compound  space group  case  method  remark  result
Al2 Ge1 Mn1  #63  -  PBEsol+SOC  -  net magnetic moment 0.1 μB per atom
Mo1 Se1 Te3 Ti1  #156  neutral selenium vacancy (V_Se) (site 1 of 2), 36-atom host supercell  optB88-vdW  -  density of states within about 0.4 eV of the Fermi level 0.582 states/eV per atom
Na1 S2 Ti1  -  (11-20)-oriented film, ~10 Å thick, outermost Na replaced by K  r2SCAN meta-GGA  -  work function 2.9 eV
β-TaNO  P21/c  Li substituting for Ta, 1 in 8  HSE06 hybrid DFT  -  substitution energy 7.0 eV
InGaV2O8  P2  -  B1WC  -  calculated band gap 2.9 eV
Cl4 Cs2 I2 Te1 (101)  #139  6.3 Å thick  HSE06 hybrid DFT  -  surface energy 0.0 J/m²
Hf2 N1 Zr1 (100)  #65  4.8 Å thick  r²SCAN+SOC  -  density of states within about 0.2 eV of the Fermi level 1.096 states/eV per atom
Fe4 Mn3  #160  ruthenium substituting for iron (Ru_Fe) (site 1 of 4), 25% Ru substitution  r2SCAN meta-GGA  not the ground state; doubtful  spin polarisation near the Fermi level -0.82 %; net spin moment of the cell 11.51 μB; largest spin moment on one atom 3.577 μB
Hf2 Ir3 Mg1 (101)  #123  15.0 Å thick  HSE06 hybrid DFT  -  work function 3.5 eV
Al1 Au2 Sr2  #43  neutral aluminum-on-gold antisite (Al_Au), 30-atom host supercell, chemical potentials taken from the elemental phases  DFT (PBEsol)  -  formation energy 1.1 eV
Mo1 Nb3 Ru1 (110)  #63  8.7 Å thick  HSE06 hybrid DFT  doubtful: it includes the strain energy of another functional's geometry  surface energy 3.0 J/m²
Au8 Ge1 Sb4 Si1 Sn2  #12  -  DFT (PBEsol)  -  density of states within about 0.4 eV of the Fermi level 0.415 states/eV per atom; highest zone-centre vibration of the computed cell 226.8 cm⁻¹
Au2 Sb1  #194  -  TM  -  formation energy 0.1 eV per atom
Be2HgZnTe4  P3m1  (11-20) surface, 4.2 Å film  HSE06 hybrid DFT  -  mean distance to the nearest neighbour 2.459 Å; distance between the film's outermost nuclei 3.130 Å; shortest distance between two atoms 2.347 Å
Al1 As1 Ga4 Sb4  #160  lead substituting for aluminum (Pb_Al), 1 of 4 replaced  HISS  -  density of states within about 0.4 eV of the Fermi level 0.084 states/eV per atom
Cr2 N5 W3  #187  vanadium substituting for tungsten (site 2 of 2), 1 of 12 replaced  r²SCAN+SOC  -  density of states within about 0.4 eV of the Fermi level 0.697 states/eV per atom
Ni2AuInSb  P3m1  -  DFT (PBEsol)  -  lowest optical phonon at the zone centre (negative if imaginary) 67.75 cm⁻¹
Cd3ZnS3Se  Cm  -  r2SCAN meta-GGA  -  lattice constant a 15.28 Å; lattice constant b 4.093 Å; lattice constant c 7.131 Å
Bi1 In4 (001)  #12  5.5 Å thick  r2SCAN meta-GGA  -  surface energy 0.3 J/m²
S5 Se5 Sn3 Zr2  #156  phosphorus substituting for sulfur (P_S) (site 3 of 5), 1 of 15 replaced  r²SCAN+D3(BJ)-ATM  -  substitution energy 2.9 eV
Mg1 Ni1 Sn2 (100)  #65  11.5 Å thick  GAM  doubtful: it includes the strain energy of another functional's geometry  surface energy 0.6 J/m²
As1 Ca2 Cu2 P1  #187  neutral phosphorus vacancy (V_P), 24-atom host supercell  r2SCAN meta-GGA  -  mean outward shift of the defect site's first shell of neighbours 0.154 Å; largest shift of a host atom 0.154 Å
PbSn2SSe2  I4/mmm  (110) surface, 8.9 Å film  HSE06 hybrid DFT  doubtful: it includes the strain energy of another functional's geometry  surface energy 0.2 J/m²
Al2 Ba2 Pt1  #166  -  PET-OMAD-S (machine-learned potential)  -  lowest optical phonon at the zone centre (negative if imaginary) 49.32 cm⁻¹
Bi1 Hf1 Zr1 (110)  #107  5.3 Å thick  r2SCAN meta-GGA  -  surface energy 1.0 J/m²
CaCu6As2  P4/mmm  -  BEEF-vdW  -  density of states within about 0.4 eV of the Fermi level 0.323 states/eV per atom
Ag5 Mg1 Sc4  #123  -  r2SCAN meta-GGA  -  lattice constant a 3.369 Å; lattice constant c 17.27 Å
ZnInGeAs3  Cm  (010) surface, 4.1 Å film  r2SCAN meta-GGA  -  mean distance to the nearest neighbour 2.407 Å; distance between the film's outermost nuclei 2.662 Å; shortest distance between two atoms 2.331 Å
Ga2 Se1 Si1 (110)  #122  8.0 Å thick  r²SCAN+rVV10  -  electron affinity 4.1 eV
Li1 Rh8 Sn15  #44  -  r2SCAN meta-GGA  -  density of states within about 0.4 eV of the Fermi level 0.390 states/eV per atom
Co2 Fe1 Ni1  #156  -  MACE-MPA-0 (machine-learned potential)  -  formation energy 0.0 eV per atom
Cu2 Hf1 Se5 Sr2 (010)  #12  8.0 Å thick  HSE06 hybrid DFT  doubtful: it includes the strain energy of another functional's geometry  surface energy 0.4 J/m²